Simulation summary

Crystal & Space group & Functional & Result \\
\hline
SrEuBr$_4$ & P2/m & r²SCAN+rVV10 & Eu magnetic moment 6.90 μ_B \\
EuBi$_3$O$_4$Cl$_4$ & Pmm2 & r²SCAN+rVV10 & Eu magnetic moment 6.02 μ_B \\
RbCeTiSe$_4$ & P2$_1$/m & r²SCAN+rVV10 & Ce magnetic moment 0.99 μ_B \\
C$_{24}$H$_{24}$O$_{18}$Yb$_2$ & P$\bar{1}$ & r²SCAN+rVV10 & Yb magnetic moment 0.95 μ_B \\